DFT results

Mg4SrGe2 (space group P4_2/mnm, #136) was studied in DFT-r2SCAN, where its bulk modulus K equals 49 GPa.